Computed values

r²SCAN run on O vacancy–F complex near the amorphous Al2O3/bixbyite In2O3(001) interface, 1.9 Å into the a-Al2O3 from interface 1 (remark: one site in one model; includes a wider rearrangement of the stack; a lower structure may be missing; not checked against measurements) finished: binding energy (positive if bound) relative to interstitial F 5.2 Å into the amorphous Al2O3 (Fermi level at the VBM of bixbyite In2O3) = 1.01 eV, binding energy (positive if bound) relative to interstitial F 5.2 Å into the amorphous Al2O3 (Fermi level at mid-gap of bixbyite In2O3) = 1.01 eV, binding energy (positive if bound) relative to interstitial F 5.2 Å into the amorphous Al2O3 (Fermi level at the CBM of bixbyite In2O3) = 1.01 eV
r²SCAN run on O vacancy with added F near the interface of amorphous Al2O3 on β-Ga2O3(-201), 1.1 Å into the a-Al2O3 from interface 1 (remark: one site in one model; a lower structure may be missing; not checked against measurements) finished: binding energy (positive if bound) relative to interstitial F 5.2 Å into the amorphous Al2O3 (Fermi level at the VBM of β-Ga2O3) = 2.61 eV, binding energy (positive if bound) relative to interstitial F 5.2 Å into the amorphous Al2O3 (Fermi level at mid-gap of β-Ga2O3) = 3.86 eV